{"compound": "Cd2 Hg1 S3", "space_group": "P3m1, #156", "system": "(11-20) surface plane, 6.2 Å slab", "method": "DFT (r2SCAN)", "mean distance to the closest neighbouring atom [Å]": 2.492, "z_max − z_min of the slab's atomic positions [Å]": 4.529, "shortest interatomic contact [Å]": 2.462}
{"compound": "Ag1 Ca1 Cu1 Si2", "space_group": "I-4m2, #119", "system": "(100) surface plane, 8.2 Å slab", "method": "DFT (r2SCAN)", "mean distance to the closest neighbouring atom [Å]": 2.513, "z_max − z_min of the slab's atomic positions [Å]": 6.495, "shortest interatomic contact [Å]": 2.296}
{"compound": "Ni2 Rh1 Zn3", "space_group": "P4/mmm, #123", "system": "(101) surface plane, 11.0 Å slab", "method": "DFT (r2SCAN)", "mean distance to the closest neighbouring atom [Å]": 2.457, "z_max − z_min of the slab's atomic positions [Å]": 9.922, "shortest interatomic contact [Å]": 2.360}
{"compound": "Nb5Mo", "space_group": "P4/mmm", "system": "(110) surface, 9.2 Å film", "method": "DFT (r2SCAN)", "mean distance to the closest neighbouring atom [Å]": 2.714, "z_max − z_min of the slab's atomic positions [Å]": 6.785, "shortest interatomic contact [Å]": 2.676}
{"compound": "LaRh4In6", "space_group": "I-42m", "system": "(100) surface, 10.3 Å film", "method": "DFT (r2SCAN)", "mean distance to the closest neighbouring atom [Å]": 2.681, "z_max − z_min of the slab's atomic positions [Å]": 9.180, "shortest interatomic contact [Å]": 2.590}
{"compound": "Br4 F2 Rb2 V1", "space_group": "I4/mmm, #139", "system": "(100) surface plane, 11.2 Å slab", "method": "DFT (r2SCAN)", "mean distance to the closest neighbouring atom [Å]": 2.477, "z_max − z_min of the slab's atomic positions [Å]": 10.96, "shortest interatomic contact [Å]": 1.771}
{"compound": "Au1 P1 Sr1", "space_group": "P-6m2, #187", "system": "(11-20) surface plane, 10.6 Å slab", "method": "DFT (r2SCAN)", "mean distance to the closest neighbouring atom [Å]": 2.654, "z_max − z_min of the slab's atomic positions [Å]": 8.771, "shortest interatomic contact [Å]": 2.385}
{"compound": "Sc5CoNi4", "space_group": "P4/mmm", "system": "(110) surface, 4.4 Å film", "method": "DFT (PBEsol)", "mean distance to the closest neighbouring atom [Å]": 2.455, "z_max − z_min of the slab's atomic positions [Å]": 2.361, "shortest interatomic contact [Å]": 2.421}
{"compound": "Ir2 Rh3", "space_group": "P21/m, #11", "system": "(010) surface plane, 5.7 Å slab", "method": "DFT (r2SCAN)", "mean distance to the closest neighbouring atom [Å]": 2.622, "z_max − z_min of the slab's atomic positions [Å]": 3.702, "shortest interatomic contact [Å]": 2.609}
{"compound": "Hf5 Sb2 Sn1", "space_group": "I4/mcm, #140", "system": "(101) surface plane, 12.5 Å slab", "method": "DFT (r2SCAN)", "mean distance to the closest neighbouring atom [Å]": 2.889, "z_max − z_min of the slab's atomic positions [Å]": 10.89, "shortest interatomic contact [Å]": 2.844}
{"compound": "Ge1 S1 Se1 Sn1", "space_group": "P21/m, #11", "system": "free-standing 2D crystal, 2L", "method": "r2SCAN+rVV10", "mean distance to the closest neighbouring atom [Å]": 2.518, "thickness between the outermost atoms [Å]": 19.33, "average layer-to-layer distance [Å]": 11.17}
{"compound": "Ag3 Ga3 In1", "space_group": "P63/mmc, #194", "system": "(0001) surface plane, 4.7 Å slab", "method": "DFT (r2SCAN)", "mean distance to the closest neighbouring atom [Å]": 2.745, "z_max − z_min of the slab's atomic positions [Å]": 2.531, "shortest interatomic contact [Å]": 2.671}
{"compound": "WMoGe2Si2", "space_group": "P4/mmm", "system": "(110) surface, 6.9 Å film", "method": "DFT (r2SCAN)", "mean distance to the closest neighbouring atom [Å]": 2.542, "z_max − z_min of the slab's atomic positions [Å]": 4.796, "shortest interatomic contact [Å]": 2.452}
{"compound": "Fe1 Sc5", "space_group": "C2/m, #12", "system": "(100) surface plane, 5.1 Å slab", "method": "DFT (r2SCAN)", "mean distance to the closest neighbouring atom [Å]": 2.767, "z_max − z_min of the slab's atomic positions [Å]": 2.955, "shortest interatomic contact [Å]": 2.681}
{"compound": "KCaBrI2", "space_group": "P21/m", "system": "(010) surface, 9.2 Å film", "method": "DFT (r2SCAN)", "mean distance to the closest neighbouring atom [Å]": 2.963, "z_max − z_min of the slab's atomic positions [Å]": 8.214, "shortest interatomic contact [Å]": 2.730}
{"compound": "Ag2SnTe3", "space_group": "Cmc21", "system": "(100) surface, 6.7 Å film", "method": "hybrid DFT (HSE06)", "mean distance to the closest neighbouring atom [Å]": 2.738, "z_max − z_min of the slab's atomic positions [Å]": 4.775, "shortest interatomic contact [Å]": 2.716}
{"compound": "MnPtCuAl", "system": "(110) film, about 11 Å thick, with Cd for the outermost Al", "method": "DFT (PBEsol)", "mean distance to the closest neighbouring atom [Å]": 2.545, "thickness between the outermost atoms [Å]": 9.176, "separation between a replacement atom and the closest atom in the rest of the thin film [Å]": 2.674}
{"compound": "Ir1 O1 Sc3", "space_group": "R-3c, #167", "system": "(10-10) surface plane, 5.3 Å slab", "method": "DFT (r2SCAN)", "mean distance to the closest neighbouring atom [Å]": 2.195, "z_max − z_min of the slab's atomic positions [Å]": 4.420, "shortest interatomic contact [Å]": 2.011}
{"compound": "As2 Ge1 Hf6", "space_group": "P-62m, #189", "system": "(10-10) surface plane, 18.7 Å slab", "method": "DFT (r2SCAN)", "mean distance to the closest neighbouring atom [Å]": 2.742, "z_max − z_min of the slab's atomic positions [Å]": 17.14, "shortest interatomic contact [Å]": 2.645}
{"compound": "Co1 Ga1 Mn1", "space_group": "I4mm, #107", "system": "(100) surface plane, 7.4 Å slab", "method": "DFT (PBEsol)", "mean distance to the closest neighbouring atom [Å]": 2.420, "z_max − z_min of the slab's atomic positions [Å]": 6.182, "shortest interatomic contact [Å]": 2.310}
{"compound": "Hf2 Ni2 Sn1", "space_group": "P42/mnm, #136", "system": "(100) surface plane, 14.0 Å slab", "method": "DFT (r2SCAN)", "mean distance to the closest neighbouring atom [Å]": 2.582, "z_max − z_min of the slab's atomic positions [Å]": 12.72, "shortest interatomic contact [Å]": 2.468}
{"compound": "Au4 Rh1 Sc5", "space_group": "P4/mmm, #123", "system": "(110) surface plane, 9.4 Å slab", "method": "DFT (r2SCAN)", "mean distance to the closest neighbouring atom [Å]": 2.780, "z_max − z_min of the slab's atomic positions [Å]": 7.444, "shortest interatomic contact [Å]": 2.579}
{"compound": "S6 Y5", "space_group": "C2/m, #12", "system": "(010) surface plane, 17.3 Å slab", "method": "DFT (r2SCAN)", "mean distance to the closest neighbouring atom [Å]": 2.714, "z_max − z_min of the slab's atomic positions [Å]": 15.84, "shortest interatomic contact [Å]": 2.637}
{"compound": "P1 Sr2", "space_group": "R-3m, #166", "system": "(10-11) surface plane, 11.2 Å slab", "method": "DFT (r2SCAN)", "mean distance to the closest neighbouring atom [Å]": 2.953, "z_max − z_min of the slab's atomic positions [Å]": 8.750, "shortest interatomic contact [Å]": 2.888}